LiAsTeO6 (P-31c) | DFT (r2SCAN) | Te 5p PDOS per atom integrated over occupied states 1.3 | centre of gravity of the occupied Te 5p states with respect to the top of the valence band -5.10 eV | O 2p PDOS per atom integrated over occupied states 4.9 | centre of gravity of the occupied O 2p states with respect to the top of the valence band -2.28 eV